Simulation summary

formula	symmetry	theory	electrical resistivity at 300 K [μΩ·cm]	expt.
IrPtW2	Pmm2, no. 25	r²SCAN	13.3	-
AlB4Zn	Immm, no. 71	GGA-PBEsol	4.7	-
molybdenum nickel boride	Immm, no. 71	GGA-PBEsol	23.0	resistivity 41.5 μΩ cm
Y5Zn	P4/mmm, no. 123	r²SCAN	100.8	-